Computed values

compound  space group  method  result
Ba3Zn7O10  Pmmm  r2SCAN meta-GGA  volumetric mass density 6.63 g/cm^3; energy above the convex hull of competing phases 84 meV atom⁻¹; atomisation energy per atom 4.17 eV per atom
Ta2CS2  R-3m  DFT-LDA  volumetric mass density 9.62 g/cm^3; energy above the convex hull of competing phases 21 meV atom⁻¹; density of states at the Fermi energy 0.26 per eV per atom